Computed values

When the cadmium zinc selenide Cd7ZnSe8 [P3m1, #156] is calculated with r2SCAN, the volume is 28 Å³ per atom. We ran r2SCAN on NaAuF6 [R-3] and found that its volume is 13 Å³ per atom.